First-principles data

- cubic NaCl (110)/orthorhombic CaBr₂ (110) interface, fit 2: r2SCAN+rVV10 with HSE06 band edges valence offset (film less substrate) -0.938 eV, conduction offset (film less substrate) -0.138 eV
- tetragonal HgI₂ (001)/monoclinic Al₂O₃ (100) interface: r2SCAN+rVV10 with HSE06 band edges valence offset (film less substrate) 1.65 eV, conduction offset (film less substrate) -3.22 eV
- cubic ZnSe (110)/tetragonal ZnF₂ (110) interface, fit 2: r2SCAN+rVV10 with HSE06 band edges valence offset (film less substrate) 3.74 eV, conduction offset (film less substrate) -0.0717 eV
- SiO₂ (101) [P4₁2₁2]/trigonal TiS₂ (0001) interface: r2SCAN+rVV10 with HSE06 band edges valence offset (film less substrate) -3.96 eV, conduction offset (film less substrate) 2.98 eV